Formula & System & Method & Remark & Result \\
\hline
reaction MoCp2Cl2* → Mo(cyclo[CCHCHCHCH])CpCl2* + H* on Mo(110) precovered with 11.4 H per nm² & 1.75 nm² cell & rev-vdW-DF2 & this method missed its lab check on clean surfaces' barriers; it binds differently on the clean surface & TS energy shift, covered minus clean surface, gas-referenced 1.12 eV \\
bare GaN(10-10) & ordered monolayer of the thiol C11H25NS (R-SH → RS* + H*, R = 11-aminoundecyl, H* on a surface anion), 2.43 molecules per nm², 2 per cell & optB88-vdW on rev-vdW-DF2 geometries & this kind of calculation missed its lab check; such changes were mostly too negative & work function shift relative to the uncoated surface, from the vacuum potential step in the absence of band bending -0.67 eV \\
C replacing O, plus added H, near the interface of an amorphous HfO2 layer on amorphous In3GaZn2O8 & 0.5 Å into the amorphous In3GaZn2O8 from interface 1 & HSE06 & one site in one model; the defect moves or rebonds away from this site; the passivant doesn't stay bonded at the defect; not checked against measurements & ΔE_pass relative to H2 molecules, E_F at mid-gap of a-In3GaZn2O8 (negative = exothermic) -1.16 eV \\
substitutional Ag on the Mo site in freestanding 2H-MoSe2 monolayer & - & HSE06 & the spin is unsure; may be a broken-symmetry spin state; such sites, shapes and spins missed their lab check & M_tot (spin only, q = -2) 1 μB \\
LiF(100) & ligand transfer F* + SiFCl3 → Cl* + SiF2Cl2, which hands Cl to a top Li atom (originally bonded to 5 F), 1.18 nm² cell & r2SCAN+rVV10 & the saddle may be that of another motion & ZPE correction to E_a (from the adsorbed state) 0.02 eV; zero-point energy correction to the transition-state energy, relative to the separated reactants 0.03 eV \\
an N dangling bond (backed by two Si) with Se in place of the N near the interface of Si2N2O on Si(001) & 0.4 Å into the amorphous Si2N2O from interface 1 & HISS & one site in one model; one charge is only metastable; the same calculation in HSE06 missed its lab check & defect level (+1/0) above E_V of silicon -0.12 eV \\
initially clean Cu(111) surface with H at a coverage of 4.6 × 10¹⁴ cm⁻² & recoil ejection of CuH from the surface, kick along the outward normal to the group CuH as a whole with ligands that it shared with its neighbours, which has 9 Cu-Cu, 1 Cu-H and 2 H-Cu bonds to the surface and whose Cu lies 0.91 Å below the highest atom, 0.66 nm² cell at 0 K & r2SCAN+rVV10 on r2SCAN geometries & the same calculation in r2SCAN missed its lab check on differences between elements' cohesive energies & energy cost of removing a neutral CuH group with both fragment and surface held rigid 5.31 eV \\
cleavage of AlI3* into AlI2* and I* on CoAl(110) with Al/Co termination and 3.3 preadsorbed I per nm² & 0.91 nm² cell & harmonic transition-state theory on r2SCAN+rVV10//rev-vdW-DF2 & the same calculation in rev-vdW-DF2 missed its lab check on clean surfaces' barriers; the slab's lower magnetic state isn't used; may be too fast, as any rise to the separated fragments isn't counted & log10 k_f(200 °C) in s⁻¹ 10.1; log10 k_f(300 °C) in s⁻¹ 10.5; log10 k_f(400 °C) in s⁻¹ 10.8; log10(reaction probability per collision from the gas) at 300 °C, site blocking by the layer ignored 0.0 \\